DFT results

| Compound | Symmetry | Case | Method | Result |
|---|---|---|---|---|
| B-V2O5 | C2/c | +3% shear strain between [001] and [010] | PBEsol | elastic strain energy 1.439 meV per atom; τ_shear 1.520 GPa |
| Ba2HgO2Br2 | C2/m | +2.4% uniaxial strain along [001], other dimensions held | PBEsol | elastic strain energy 2.528 meV per atom; axial stress under uniaxial loading (tensile positive) 1.282 GPa |
| H6HfK2 | #189 | (0001) plane strained biaxially by +1.5%, remaining dimensions unchanged | r2SCAN | elastic strain energy 1.638 meV per atom; average in-plane normal stress (+ tensile, − compressive) 1.351 GPa |
| Ba2SSeTe2 | #1 | (001) in-plane biaxial strain of +2.4% | MS0 | elastic strain energy 6.805 meV per atom; average in-plane normal stress (+ tensile, − compressive) 1.156 GPa |
| zinc-blende InSb | - | (111) in-plane biaxial strain of +1.5% | r2SCAN | elastic strain energy 4.174 meV per atom; average in-plane normal stress (+ tensile, − compressive) 1.280 GPa |
| thortveitite-type Ge2O7Sc2 | - | (100) in-plane biaxial strain of -3% | rigid-ion Morse (force field) | elastic strain energy 18.83 meV per atom; average in-plane normal stress (+ tensile, − compressive) -8.076 GPa |
| tetragonal O3PbTi | - | (110) in-plane biaxial strain of +1.5% | PBEsol | elastic strain energy 3.155 meV per atom; average in-plane normal stress (+ tensile, − compressive) 2.705 GPa |
| rhombohedral KNbO3 | #160 | (11-20) in-plane biaxial strain of -2% | r2SCAN | elastic strain energy 8.594 meV per atom; average in-plane normal stress (+ tensile, − compressive) -5.540 GPa |